When RhAuPb2 (P-3m1) is calculated with r²SCAN, the K0 is 85 GPa.